{"compound": "Ga₃PSb₂", "space_group": "P3m1", "system": "neutral vacancy on the Ga sublattice (next to 4 Sb), 24-atom supercell, referenced to the pure elements", "method": "PET-OMat-S (machine-learned potential)", "defect formation energy [eV]": 1.71}
{"compound": "TiSi₂NbC₄", "space_group": "P3m1", "system": "neutral vacancy on the Ti sublattice, 32-atom supercell, referenced to the pure elements", "method": "r2SCAN", "defect formation energy [eV]": 6.54}
{"compound": "ZrNb2MoN4", "space_group": "P3m1", "system": "neutral N interstitial, 32-atom cell, from the pure elements", "method": "SevenNet-0 (machine-learned potential)", "defect formation energy [eV]": 2.22}
{"compound": "Au₃InSnBi", "space_group": "R3", "system": "neutral antisite In on the Bi sublattice, 24-atom supercell, referenced to the pure elements", "method": "MS0", "remark": "doubtful: it includes the strain energy of another functional's geometry", "defect formation energy [eV]": -0.16}
{"compound": "Pt₄Pd₅Ge₄", "space_group": "P1̄", "system": "neutral vacancy on the Pt sublattice, 26-atom supercell, referenced to the pure elements", "method": "r2SCAN", "defect formation energy [eV]": 0.71}
{"compound": "Sr₂Rh₄AgSn₃", "space_group": "P4̄m2", "system": "neutral antisite Sn on the Rh sublattice (site 1 of 3), 30-atom supercell, referenced to the pure elements", "method": "SOGGA11", "remark": "doubtful: it includes the strain energy of another functional's geometry", "defect formation energy [eV]": 1.63}
{"compound": "RbKPdBr₄", "space_group": "Pmmm", "system": "neutral vacancy on the Pd sublattice, 28-atom supercell, referenced to the pure elements", "method": "PBEsol", "defect formation energy [eV]": 2.69}
{"compound": "Sr₂RhCoSi₂", "space_group": "P4̄m2", "system": "neutral antisite Co on the Si sublattice, 24-atom supercell, referenced to the pure elements", "method": "PBEsol", "defect formation energy [eV]": 3.30}